First-principles data

Q: What does DFT-r2SCAN give for Si at the Al position (site 1 of 3) in intermetallic MnAl6 [Cmcm, orthorhombic] (substitution level 1/36)?
A: The cell parameter a is 7.449 Å, the unit-cell parameter b is 6.423 Å, the unit-cell parameter c is 8.687 Å, the doped-site bond distance d_avg, averaged over the 11 nearest neighbours is 2.692 Å and the ΔV/V (per-atom volumes) is -0.671 %.

Q: What does DFT-r2SCAN give for Se at the Bi position (site 2 of 2) in rhombohedral barium bismuthate [R-3, rhombohedral] (substitution level 1/6)?
A: The cell parameter a is 6.155 Å, the unit-cell parameter c is 14.84 Å, the doped-site bond distance d_avg, averaged over the 6 nearest neighbours is 1.836 Å and the ΔV/V (per-atom volumes) is -2.058 %.

Task: estimate the DFT-r2SCAN result for Si at the Ga position (5-fold site) in intermetallic Y3Au7Ga4 [P-1, triclinic] (substitution level 1/8).
Answer: cell parameter a 4.339 Å, unit-cell parameter b 8.338 Å, unit-cell parameter c 8.486 Å, doped-site bond distance d_avg, averaged over the 5 nearest neighbours 2.517 Å and ΔV/V (per-atom volumes) -0.537 %

Task: estimate the DFT-PBEsol result for the copper chromium selenide CuCr2Se4 [I4_1/amd, tetragonal].
Answer: cell parameter a 7.230 Å and unit-cell parameter c 10.22 Å

Q: What does DFT-r2SCAN give for Ga substituting for Sn (next to 4 Sn) in SiSn [I-4m2] (1 in 25)?
A: The cell parameter a is 4.208 Å, the unit-cell parameter c is 30.32 Å, the doped-site bond distance d_avg, averaged over the 4 nearest neighbours is 2.608 Å and the ΔV/V (per-atom volumes) is -0.863 %.

Task: estimate the DFT-r2SCAN result for Ag at the Ti position in hafnium titanium molybdenum silicide HfTiMoSi6 [P2, monoclinic] (substitution level 1/4).
Answer: cell parameter a 4.753 Å, unit-cell parameter b 6.600 Å, unit-cell parameter c 4.765 Å, doped-site bond distance d_avg, averaged over the 10 nearest neighbours 2.796 Å and ΔV/V (per-atom volumes) 0.806 %

Q: What does DFT-r2SCAN give for Cr [Im-3m]?
A: The cell parameter a is 2.828 Å, the volumetric mass density is 7.632 g/cm3, the mean NN distance is 2.449 Å and the minimum distance between any two atoms is 2.449 Å.
In experiments on Cr (Im-3m), a = 2.885 Å (α, cI2, 298 K) and the density is 7.19 g/cm³ (at STP).

Q: What does DFT-r2SCAN give for the cadmium mercury zinc telluride CdHgZnTe3 [P3m1, trigonal]?
A: The cell parameter a is 4.531 Å, the unit-cell parameter c is 11.16 Å, the volumetric mass density is 6.372 g/cm3, the mean NN distance is 2.747 Å and the minimum distance between any two atoms is 2.649 Å.

Task: estimate the DFT-HSE06 result for Pt at the Zn position in wurtzite-derived Zn2PN3 (substitution level 1/12).
Answer: cell parameter a 9.407 Å, unit-cell parameter b 5.526 Å, unit-cell parameter c 4.897 Å, doped-site bond distance d_avg, averaged over the 4 nearest neighbours 2.210 Å and ΔV/V (per-atom volumes) 1.175 %

Q: What does DFT-r2SCAN give for Na at the Cd position in Ag2CdSiSSe3 [Cm, monoclinic] (substitution level 1/4)?
A: The cell parameter a is 8.249 Å, the unit-cell parameter b is 8.261 Å, the unit-cell parameter c is 7.119 Å, the doped-site bond distance d_avg, averaged over the 4 nearest neighbours is 2.795 Å and the ΔV/V (per-atom volumes) is 0.323 %.

Q: What does rVV10 give for Fe at the Nb position (site 2 of 2) in tantalum niobium molybdenum sulfide TaNb2MoS8 [P1, triclinic] (substitution level 1/4)?
A: The cell parameter a is 3.292 Å, the unit-cell parameter b is 5.748 Å, the unit-cell parameter c is 12.68 Å, the doped-site bond distance d_avg, averaged over the 6 nearest neighbours is 2.362 Å and the ΔV/V (per-atom volumes) is -2.402 %.

Task: estimate the DFT-r2SCAN result for the titanium niobium nitride Ti4NbN4 [I4/m, tetragonal].
Answer: cell parameter a 6.708 Å and unit-cell parameter c 4.263 Å